First-principles data

titanium disilicide in P3_212, No. 153, lead atom occupying a silicon lattice site (Pb_{Si}), substitution level 1/18 / r2SCAN meta-GGA / substitution energy 2.36 eV
iron disilicide in P4/mmm, No. 123, niobium atom occupying a silicon lattice site (Nb_{Si}), substitution level 1/16 / revTPSS (remark: doubtful: it includes the strain energy of another functional's geometry) / substitution energy 1.62 eV
Sc2GeSb2Te7 in P-3m1, No. 164, phosphorus atom occupying a tellurium lattice site (P_{Te}) (next to 3 Sc), substitution level 1/21 / rVV10 (remark: doubtful) / substitution energy 1.01 eV
Li4TeO5 in P-1, Mg substituting for Li (site 2 of 5), 1 in 16 / PET-MAD-S 1.6 (machine-learned potential) / substitution energy -1.14 eV
AlGa4In3Sb8 in Pm, No. 6, selenium atom occupying an antimony lattice site (Se_{Sb}) (site 1 of 8), substitution level 1/16 / PET-MAD-S 1.6 (machine-learned potential) / substitution energy -0.37 eV
La2Pt3As in Fmmm, Zn substituting for As, 1 in 6 / SevenNet-0 (machine-learned potential) / substitution energy 0.59 eV
HfCu2Rb2Te4 in C222, No. 21, bismuth atom occupying a tellurium lattice site (Bi_{Te}), substitution level 1/16 / DFT (PBEsol) / substitution energy 1.89 eV
NiYP2 in I-4m2, No. 119, tellurium atom occupying a phosphorus lattice site (Te_{P}), substitution level 1/18 / HSE06 hybrid DFT / substitution energy 0.96 eV
In2PdHf6 in P-62m, No. 189, cadmium atom occupying an indium lattice site (Cd_{In}), substitution level 1/6 / DFT (PBEsol) / substitution energy 0.72 eV
NaLiH2S2 in C2, I substituting for S, 1 in 8 / DFT (PBEsol) (remark: doubtful) / substitution energy 1.77 eV
InPd3 in Pm-3m, No. 221, lutetium atom occupying an indium lattice site (Lu_{In}), substitution level 1/8 / r2SCAN+SOC / substitution energy -1.87 eV
L12 FeNi3, zinc atom occupying an iron lattice site (Zn_{Fe}), substitution level 1/8 / DFT (PBEsol) / substitution energy -0.40 eV